Computed values

crystal, symmetry, method, remark, result
silver magnesium telluride (Ag2MgTe2), P-3m1, r2SCAN+rVV10, -, ρ 6.63 g cm⁻³; cohesive energy (E_coh) 3.05 eV/atom
intermetallic Cs2PbSnBi2, P2_12_12_1, r2SCAN meta-GGA, -, ρ 5.77 g cm⁻³; signed distance to the hull of all other phases (positive above) 19 meV per atom; cohesive energy (E_coh) 2.38 eV/atom
bismuth oxide, Fd-3m, r2SCAN meta-GGA, -, magnetic moment 0.00 μ_B/atom
bismuth stannate, Fd-3m, "a learned potential, on a structure that the potential relaxed and DFT didn't", -, "equilibrium volume V0 from ML force field relaxation only (no DFT relaxation) 13.35 Å³/atom; MLFF formation energy E_form of the MLFF-optimised structure without DFT re-optimisation -1.620 eV/atom; MLP-predicted formation energy with respect to competing phases for a structure relaxed by the MLP only, without DFT 27 meV per atom"
Be2B2O5, Cc, r2SCAN meta-GGA, -, G 163 GPa; Young's modulus 388 GPa
MgSnP2, P41212, r2SCAN meta-GGA, -, ρ 3.24 g cm⁻³; signed distance to the hull of all other phases (positive above) 64 meV per atom; cohesive energy (E_coh) 3.29 eV/atom
titanium niobium mercury boride (Ti2NbHgB4), P-6m2, GGA-PBEsol, -, ΔEf -0.80 eV/atom
neodymium chromium oxide (Nd2Cr3O12), Pba2, r2SCAN+U, -, ρ 3.84 g cm⁻³; signed distance to the hull of all other phases (positive above) -81 meV per atom
CuPb4Se4Br, P3m1, HSE06 hybrid DFT, -, theoretical minimum direct energy gap 1.15 eV; ρ 7.52 g cm⁻³; signed distance to the hull of all other phases (positive above) 23 meV per atom
lead copper selenide (Pb5Cu2Se6), C2/m, HSE06 hybrid DFT, -, theoretical minimum direct energy gap 0.59 eV; ρ 7.95 g cm⁻³; signed distance to the hull of all other phases (positive above) 10 meV per atom
ScLi2Cs3Cl2F6, P-3m1, r2SCAN meta-GGA, without LO-TO splitting, highest phonon wavenumber at q = 0 (without LO–TO splitting) 550 cm^-1
titanium tin sulfide (TiSnS3), Pnma, rev-vdW-DF2, -, ΔEf -1.05 eV/atom